Calculated properties

a shorted capacitor of wurtzite Al0.67Sc0.33N (0001) between Mo(110) electrodes, 8 cation planes thick, ordered alloy with zigzag chains of the rarer cation, bcc Mo strained to fit the film, abrupt single-domain model, with Al in place of the metal of the electrode's first plane at its top interface
functional: TASK on r2SCAN+rVV10 geometries
remark: not checked against measurements; an electrode reconstructed; such voltages were far off in lab checks, mostly with the wrong sign
built-in voltage V_bi (top minus bottom electron barrier, D = 0): -0.19 V

shorted FeCAP made of (001)-oriented Pca21 Hf0.5Zr0.5O2 and Mo(110) electrodes, monodomain film of 8 cation planes, chemically ordered, abrupt contacts, mismatch taken up by straining the bcc Mo, cubic fluorite as the zero of P, top interface decorated with 1/2 extra N per cation in the topmost plane
functional: r2SCAN+rVV10
remark: not checked against measurements; such voltages were far off in lab checks, mostly with the wrong sign
built-in voltage V_bi (top minus bottom electron barrier, D = 0): -0.01 V